| compound | space group | method | remark | mixing energy relative to Zr3TiN and Zr3VN in the C2/m structure [meV/atom] |
|---|---|---|---|---|
| Zr6TiVN2 | No. 8 | LDA | doubtful: it includes the strain energy of another functional's geometry | 3.969 |